Simulation summary

model SiOCH: methylated a-SiO$_{2}$, 2.8 Si-CH$_{3}$ nm⁻², 1.4 OH nm⁻², reaction O-H* + HfCp(OMe)3 → O-Hf(C5H5)(OMe)2* + MeOH (HfCp(OMe)3 = (cyclopentadienyl)trimethoxohafnium), simulation cell cross-section 1.45 nm² by rev-vdW-DF2//r2SCAN+rVV10 (remark: r2SCAN+rVV10 missed its lab check on barriers; one patch of a glass that a learned potential made; the slab may have a lower form) -> transition-state energy relative to the adsorbed state 0.25 eV, saddle-point energy relative to the isolated reactants -0.67 eV
Si(100)-2×1 with both atoms of every dimer capped by a single H, reaction Si-H* + MoCl5 → Si-MoCl4* + HCl (ligand exchange on a hydrogen-ended surface), periodic surface cell, 1.18 nm² by r2SCAN+rVV10 (remark: not checked against measurements) -> forward reaction barrier from the adsorbed state 0.74 eV, energy of the transition state above the separated reactants 0.02 eV, E$_{a}$,rev (from adsorbed products) 0.48 eV, overall energy barrier including desorption (largest rise from any state to a later one) 0.74 eV
a-Al$_{2}$O$_{3}$ with an OH site density of 7.2 sites/nm², reaction O-H* + Ru(dmbd)(CO)3 → O-Ru(CO)3(dmbd·H)* (Ru(dmbd)(CO)3 = tricarbonyl(2,3-dimethylbutadiene)ruthenium), simulation cell cross-section 1.11 nm² by ωB97M-V//r2SCAN+rVV10 (remark: r2SCAN+rVV10 missed its lab check on barriers; a lower path may exist; one patch of a glass that a learned potential made; the slab has a lower form) -> transition-state energy relative to the adsorbed state 1.49 eV, saddle-point energy relative to the isolated reactants 0.48 eV
Si$_{0.5}$Ge$_{0.5}$(100) (2×1) reconstruction with one Cl on each atom of the dimers, etch step (*Si)SiCl3 + H(g) → *Si• + SiHCl3(g) (H• breaking the last Si-Si back bond; once the site has reacted with 2 Cl2), 1.22 nm^2 surface supercell by HSE06-D3(BJ)//r2SCAN+rVV10 (remark: this method missed its lab check on barriers; includes the strain of a crowded layer; one random arrangement of the alloy; semilocal DFT tends to lower or remove radicals' barriers; the saddle covers only part of the step) -> intrinsic barrier from the adsorbed state 0.41 eV, ΔE$_{TS}$ (relative to the separated reactants) 0.39 eV, overall barrier including desorption (largest rise from any state to a later one) 0.41 eV